{"compound": "AsCrPt", "space_group": "P-62m", "method": "DFT-PBE", "ρ [g cm⁻³]": 11.18, "mean NN distance [Å]": 2.519, "cell length a [Å]": 6.756, "unit-cell parameter c [Å]": 3.629, "avg. NN distance at the Pt site (4 neighbors) [Å]": 2.537}
{"compound": "As2Cl2InV", "space_group": "Amm2", "method": "PBE+D3(BJ)", "ρ [g cm⁻³]": 4.274, "mean NN distance [Å]": 2.468, "cell length a [Å]": 4.732, "b lattice parameter [Å]": 3.441, "unit-cell parameter c [Å]": 18.44, "average As-site bond length (first coordination sphere) [Å]": 2.574}
{"compound": "Al3In4N8Y", "space_group": "Cm", "method": "DFT-PBE", "ρ [g cm⁻³]": 5.466, "mean NN distance [Å]": 2.012, "cell length a [Å]": 22.60, "b lattice parameter [Å]": 3.418, "unit-cell parameter c [Å]": 6.024, "angle β between the conventional lattice vectors a and c [deg]": 104.5}
{"compound": "As3La3PbS", "space_group": "P-6m2", "method": "DFT-PBEsol", "ρ [g cm⁻³]": 5.613, "mean NN distance [Å]": 2.880, "cell length a [Å]": 5.065, "unit-cell parameter c [Å]": 11.72, "avg. NN distance at the Pb site (3 neighbors) [Å]": 2.925}
{"compound": "IrCoSi4", "space_group": "P4/mmm", "method": "DFT-PBE", "ρ [g cm⁻³]": 7.100, "mean NN distance [Å]": 2.352, "cell length a [Å]": 3.843, "unit-cell parameter c [Å]": 5.756, "avg. NN distance at the Ir site (8 neighbors) [Å]": 2.479}
{"compound": "Ir5Ni3Ge4", "space_group": "Pmm2", "method": "DFT-PBEsol", "ρ [g cm⁻³]": 14.71, "mean NN distance [Å]": 2.451, "cell length a [Å]": 3.976, "b lattice parameter [Å]": 5.323, "unit-cell parameter c [Å]": 7.613, "average Ir-site bond length (first coordination sphere) [Å]": 2.720}
{"compound": "Ge5S3Se7", "space_group": "P3m1", "method": "rev-vdW-DF2", "ρ [g cm⁻³]": 5.084, "mean NN distance [Å]": 2.533, "cell length a [Å]": 3.563, "avg. NN distance at the Ge site (6 neighbors) [Å]": 2.542}
{"compound": "Co2SiO4", "space_group": "Fd-3m", "system": "+0.8% biaxial strain in the (110) plane", "method": "DFT-PBEsol", "ρ [g cm⁻³]": 5.281, "mean NN distance [Å]": 1.775, "shortest center-to-vertex distance in the Co coordination polyhedron [Å]": 2.067, "longest center-to-vertex distance in the Co coordination polyhedron [Å]": 2.090, "strain perpendicular to the (110) plane [%]": -0.798, "lab value": "unstrained Co2SiO4 (γ (spinel), Fd-3m): density = 5.173 g/cm³ (296 K, X-ray diffraction)"}
{"compound": "CdCuS2", "space_group": "R3m", "method": "DFT-PBE", "ρ [g cm⁻³]": 4.624, "mean NN distance [Å]": 2.357, "cell length a [Å]": 3.903, "unit-cell parameter c [Å]": 19.61, "avg. NN distance at the Cu site (4 neighbors) [Å]": 2.323}
{"compound": "Ba2Co3O8Zr2", "space_group": "I4/mmm", "method": "DFT-PBEsol", "ρ [g cm⁻³]": 6.307, "mean NN distance [Å]": 2.086, "cell length a [Å]": 3.794, "unit-cell parameter c [Å]": 27.87, "avg. NN distance at the Co site (4 neighbors) [Å]": 1.908}
{"compound": "4H-zinc sulfide", "space_group": "P63mc", "system": "P63mc (form 2) before relaxation", "method": "DFT-r2SCAN", "ρ [g cm⁻³]": 4.137, "mean NN distance [Å]": 2.333, "cell length a [Å]": 3.808, "unit-cell parameter c [Å]": 12.46, "minimum Zn–neighbor distance d_min [Å]": 2.332, "lab value": "a = 3.82, c = 12.48 Å (4H); ZnS (phase not stated): density = 4.11 g/cm³ (Irtran-2)"}
{"compound": "GeTa", "space_group": "F-43m", "method": "DFT-PBE", "ρ [g cm⁻³]": 8.406, "mean NN distance [Å]": 2.534, "cell length a [Å]": 5.852, "avg. NN distance at the Ta site (4 neighbors) [Å]": 2.534}
{"compound": "Hf2NbO8Zr", "space_group": "I-42m", "method": "DFT-PBEsol", "ρ [g cm⁻³]": 8.569, "mean NN distance [Å]": 2.034, "cell length a [Å]": 5.033, "unit-cell parameter c [Å]": 10.24, "avg. NN distance at the Nb site (4 neighbors) [Å]": 1.989}
{"compound": "EuVO2S", "space_group": "P4/mmm", "method": "DFT-PBEsol", "ρ [g cm⁻³]": 6.429, "mean NN distance [Å]": 2.163, "cell length a [Å]": 3.843, "unit-cell parameter c [Å]": 4.669, "avg. NN distance at the V site (4 neighbors) [Å]": 1.921}
{"compound": "layered perovskite Sr2MoO4", "space_group": "I4/mmm", "method": "DFT-PBEsol", "ρ [g cm⁻³]": 5.758, "mean NN distance [Å]": 2.120, "cell length a [Å]": 3.880, "unit-cell parameter c [Å]": 12.84, "avg. NN distance at the Mo site (6 neighbors) [Å]": 1.993, "lab value": "a = 3.92, c = 12.84 Å (K2MgF4 type)"}
{"compound": "MgTe4Y2", "space_group": "P-6m2", "method": "DFT-PBE", "ρ [g cm⁻³]": 4.144, "mean NN distance [Å]": 2.883, "cell length a [Å]": 5.222, "unit-cell parameter c [Å]": 12.09, "average Te-site bond length (first coordination sphere) [Å]": 3.008}
{"compound": "KTaF6", "space_group": "P42/mcm", "method": "DFT-PBEsol", "ρ [g cm⁻³]": 4.088, "mean NN distance [Å]": 2.000, "cell length a [Å]": 5.273, "unit-cell parameter c [Å]": 9.760, "avg. NN distance at the Ta site (6 neighbors) [Å]": 1.914}
{"compound": "AlMoNiW", "space_group": "F-43m", "method": "DFT-PBE", "ρ [g cm⁻³]": 10.43, "mean NN distance [Å]": 2.664, "cell length a [Å]": 6.152, "avg. NN distance at the Ni site (8 neighbors) [Å]": 2.664}
{"compound": "Ba2LaNbS6", "space_group": "C2/m", "method": "DFT-PBE", "ρ [g cm⁻³]": 4.227, "mean NN distance [Å]": 2.644, "cell length a [Å]": 12.43, "b lattice parameter [Å]": 7.225, "unit-cell parameter c [Å]": 7.418, "angle β between the conventional lattice vectors a and c [deg]": 124.5}
{"compound": "ZrZn3", "space_group": "I4/mmm", "method": "DFT-PBEsol", "ρ [g cm⁻³]": 7.486, "mean NN distance [Å]": 2.738, "cell length a [Å]": 4.139, "unit-cell parameter c [Å]": 14.89, "avg. NN distance at the Zn site (12 neighbors) [Å]": 2.832}
{"compound": "As2Ca2Zn", "space_group": "I4/mmm", "method": "DFT-PBEsol", "ρ [g cm⁻³]": 3.591, "mean NN distance [Å]": 2.534, "cell length a [Å]": 4.221, "unit-cell parameter c [Å]": 15.33, "average As-site bond length (first coordination sphere) [Å]": 2.278}
{"compound": "As2Be3InP", "space_group": "P-6m2", "method": "DFT-PBE", "ρ [g cm⁻³]": 4.412, "mean NN distance [Å]": 2.310, "cell length a [Å]": 3.663, "unit-cell parameter c [Å]": 10.45, "average Be-site bond length (first coordination sphere) [Å]": 2.223}
{"compound": "calcium metavanadate (CaV2O6)", "space_group": "C2/m", "system": "at a pressure of 6 GPa", "method": "DFT-PBE", "ρ [g cm⁻³]": 3.684, "mean NN distance [Å]": 1.790, "shortest center-to-vertex distance in the Ca coordination polyhedron [Å]": 2.268, "longest center-to-vertex distance in the Ca coordination polyhedron [Å]": 2.332, "volume change [%]": -23.93}
{"compound": "CuO4Sn3", "space_group": "P4mm", "method": "rev-vdW-DF2", "ρ [g cm⁻³]": 5.995, "mean NN distance [Å]": 2.136, "cell length a [Å]": 3.844, "unit-cell parameter c [Å]": 9.065, "avg. NN distance at the Cu site (4 neighbors) [Å]": 1.955}